Simulation summary

formula, theory, remark, maximum Si-I bond length within the adsorbate [Å]
SiF2I2 on Si/Ti-terminated Ti5Si3(0001), rev-vdW-DF2, the program warned about an electronic state; an adsorbate has partly split, 3.08